Computed values

crystal & case & functional & remark & equilibrium charge state for any Fermi level position in the Si gap [e] \\
\hline
Si dangling bond (backed by two O and one Si) with added SH near the interface of SiO2 on Si(110) & 1.4 Å from interface 1 on the amorphous SiO$_{2}$ side & hybrid DFT (HSE06) & one site in one model; shallow levels aren't counted; a lower structure may be missing & 0.00 \\